Task: estimate the r2SCAN result for a F interstitial defect complexed with a C interstitial defect in Si (charge -1, Cs symmetry, atom: the defect's F, with 1 Si as neighbours) (remark: further local modes may be missing).
Answer: Einstein wavenumber ν̃_E in the stiffest direction with the remaining atoms held fixed 575 cm⁻¹, Einstein wavenumber along the intermediate principal axis (all other atoms fixed) 275 cm⁻¹ and single-atom vibrational frequency in the softest direction with all other atoms frozen 238 cm⁻¹